Calculated properties

ScAlTe2 in P-6m2, SL with (m, n) = (2, 2) by WC -> density of states within about 0.4 eV of the Fermi level 0.488 states/eV per atom
C11b Cr2Al in I4/mmm by HSE06 hybrid DFT -> bulk modulus 206 GPa